Crystal, Space group, System, Functional, Remark, Result
α-cristobalite SiO2(101) with a single-silanol density of 4.9 nm⁻², -, "loss peak (mostly the symmetric C-H stretch of CH3 bonded to Si) in the infrared difference spectrum (after less before, reacting groups only, field normal to the surface, 20 cm-1 line width) of the step O-SiMe3* + MgCp2 → O-Mg(C5H5)* + Si(C5H5)Me3 (earlier: SiMe3(NMe2) binds at O-H and loses NMe2 as HNMe2), cell area 1.6 nm²", r2SCAN+rVV10, such values missed their lab check in r2SCAN+rVV10; the product may have lower forms, harmonic frequency ω 3010 cm^-1
a-Ga-Zn-O (cation ratio Ga:Zn = 5:1), -, "O atom (bonded to 3 Ga at 1.85 to 1.89 Å) (the 2nd highest in coupling of 3 such), defect-free, melt-quenched sample 6", r2SCAN with semicore states, such values missed their lab check; a learned potential made the glass, ¹⁷O quadrupole coupling constant (C_Q) 5.36 MHz
bare Ir(111), -, "band of the scissor of CH2 bonded to C and Zn (one mode per cell) at the reacting site after the step ZnEt2 → ZnEt* + Et*, 1.0 nm² cell", r2SCAN+rVV10, noisy force constants; the product may have lower forms, relative contribution of the named vibration to the band 80 %
wurtzite AlN, P63mc, "As at the N position, μ_tot(q = +2) = 2 μB, μ_tot(q = +1) = 1 μB", DD-r2SCAN, the spin is unsure; such values missed their lab check, "relaxation energy in charge state +2, from the equilibrium geometry of charge state +1 0.67 eV; S (q = +2, from the q = +1 geometry) 13; effective vibrational energy ħΩ of the charge +2 state along the +2/+1 configuration coordinate 41 meV; relaxation energy in charge state +1, from the equilibrium geometry of charge state +2 0.75 eV; S (q = +1, from the q = +2 geometry) 14; effective vibrational energy ħΩ of the charge +1 state along the +2/+1 configuration coordinate 44 meV"
the reaction Si3H8* → SiH3SiH2SiH2* + H* on Si-terminated CoSi2(111) precovered with 3.6 CO per nm², -, 1.12 nm² cell, RPBE//rev-vdW-DF2, not checked against measurements, ΔE_rxn (species adsorbed separately) -0.25 eV
Mo, Im-3m, "randomly distributed substitutional Ti on Mo sites, concentration of 25.0 per 100 host sites", r2SCAN on PBEsol geometries, -, N(EF) 0.70 states/(eV atom)
amorphous InGaZnO4 with 6.9 OH/nm², -, "band of the wag of CH2 bonded to C and N (mixed with the umbrella of CH3 bonded to C; 2 modes per cell) at the reacting site before the step O-H* + O-SiH2(NEt2)* → (O)2SiH2* + HNEt2 (earlier: SiH2(NEt2)2 binds at O-H and loses NEt2 as HNEt2), cell area 1.2 nm²", rev-vdW-DF2, "such values missed their lab check in r2SCAN+rVV10; one small patch, and a learned potential made the glass", mean harmonic wavenumber weighted by IR intensity 1358 cm^-1
inner-sphere complexation of [FeI(H2O)5]²⁺ with I⁻ in water to give [FeI2(H2O)4]⁺ and H2O, -, -, ωB97M-V/C-PCM//B3LYP-D4 with no outer waters, the same calculation in ωB97M-V/SMD missed its lab check, log10 of the stability constant at 25 °C 7.5
Mo3Si, Pm-3n, "randomly located oxygen interstitial defects (O_i), concentration of 12.0 per 100 host sites", r2SCAN on PBEsol geometries, the interstitials may not be on their most stable site, N(EF) 0.50 states/(eV atom)
reaction Ru(C6H6)(chd)* → Ru(chd)* + C6H6* on Al-terminated RuAl(100) precovered with 4.3 C2H5 per nm², -, "1.61 nm² cell, chd: 1,3-cyclohexadiene", optB88-vdW//rev-vdW-DF2, "the same calculation in rev-vdW-DF2 missed its lab check on clean surfaces' barriers; the barrier may be too high, as the path starts above the reactants' lowest state; the saddle has no imaginary mode on a rigid slab", "forward barrier Ea,fwd, referenced to the adsorbed reactant 1.84 eV; TS energy vs. gas-phase reactant 1.10 eV"
slab of Si(111) whose top-layer atoms are each capped with one Br, -, "etch step (*Si)3SiBr + H2O(g) + H2O(g) → (*Si)3Si(OH) + HBr(g) + H2O(g) (H2O replacing Br, with a second H2O as the proton's relay), 1.15 nm² surface cell", r2SCAN+rVV10, -, product Si-O bond length (new bond) 1.64 Å
amorphous Si3N4 with 4.3 F and 4.3 NH per nm², -, "etch step (*N)2(*NH)SiF + HF(g) + H2O(g) → (*N)2SiF2···*NH2 + H2O(g) (HF adding across the Si-N back bond (to *NH), with H2O as the proton's relay), at the Si that starts bonded to F at 1.59, N at 1.69, N at 1.80 and N at 1.84 Å, 1.16 nm² cell", r2SCAN+rVV10, "one patch of a glass that a learned potential made; one site of one small amorphous model; the surface is metastable, as it has a lower form", "theoretical gap between the highest occupied and lowest unoccupied levels of the thin slab before reaction, including surface states 4.04 eV"